Calculated properties

trigonal Ni2In3 (No. 164), (0001) face, thickness t = 16.1 Å by PBEsol → electronic density of states near the Fermi level (within about 0.2 eV) 0.401 states/eV per atom